## gas-phase reaction CH3CHO → CH3 + HCO
RPBE//PBE0-D3(BJ) results
ΔH_298K of reaction: 322.5 kJ/mol